DFT results

At the DFT-HSE06 level, rhombohedral ordered Ba₀.₈Ca₀.₂Te [R3̄m, rhombohedral] (constrained to the Ba₄SrTe₅ lattice) shows a theoretical bandgap of 2.31 eV.

According to DFT-r2SCAN, orthorhombic CaAgZn₂Al [Imm2, orthorhombic] has a theoretical bandgap of 0.00 eV.